Calculated properties

In experiments on HfO2 (phase not stated), the electron affinity is 2.5 eV. GGA-PBE gives the (100) tetragonal hafnium(IV) oxide surface (8.9 Å film) an E_vac − E_CBM of 1.84 eV.
MACE-MPA-0 (machine-learned potential) predicts that Sn3Cd2O8 (space group C2/m) has a Hill shear modulus of 35.21 GPa, a polycrystalline Young's modulus (Hill) of 95.00 GPa, a Poisson's ratio (Voigt–Reuss–Hill average) of 0.349, a polycrystalline longitudinal sound velocity of 4.879 km s⁻¹, a speed of sound (shear waves, polycrystal) of 2.349 km s⁻¹ and an elastic-constant Debye temperature TD of 324.7 K.
Experimentally, In (I4/mmm) has a mean surface energy of 0.63 J/m² (generally measured just below melting point). r²SCAN predicts that the (10-11) surface of In (space group R-3m) (8.6 Å film) has a specific surface energy of 0.33 J m-2.
GGA-PBEsol gives ordered Ge0.25Si0.75O2 (space group Immm) a unit-cell parameter a of 5.463 angstrom, a length of lattice vector b of 5.991 angstrom and a unit-cell edge length c of 6.040 angstrom.
GGA-PBE gives a (001) slab of SnF2 (tin difluoride) (space group P4_12_12) (10.7 Å film) an IP of 5.60 eV.
GGA-PBE predicts that MgCdO2 (space group P4/mmm) has a B0 of 137 GPa.
GGA-PBE predicts that an atomically thin sheet of ScSbS2Te (remark: doubtful) has an IP of 6.02 eV.
r2SCAN+rVV10 predicts that Zn4TiSiO8 (space group F-43m) has a volume of 10.1 A^3/atom.
PET-OMat-S (machine-learned potential) gives Al6CuPtNi2Co2 (space group Pmm2) a Hill shear modulus of 67.73 GPa, a polycrystalline Young's modulus (Hill) of 177.5 GPa, a highest phonon frequency at q = 0 for the cell used in the calculation of 361.3 cm-1 and an E_mix (ref. Co2Ni3CuAl6 and Co2Pt3CuAl6, both Pmm2) of 9.459 meV/atom.
HSE06@PBE gives an atomically thin sheet of Cd3Br4Cl2 (space group P-1) (1 layer) an E_vac − E_CBM of 3.56 eV.
PBE+D3(BJ) gives CdPtSb3 (space group I4mm) a unit-cell parameter a of 3.720 angstrom, a unit-cell edge length c of 16.50 angstrom, a mass per unit volume of 9.789 g/cm3, a mean nearest-neighbour (NN) spacing of 2.867 angstrom and a mean layer spacing of 8.249 angstrom.
PET-OMAD-S (machine-learned potential) predicts that a (11-20) slab of KLuS2 (potassium lutetium sulfide) (space group R-3m) (8.0 Å film) has a specific surface energy of 0.57 J m-2.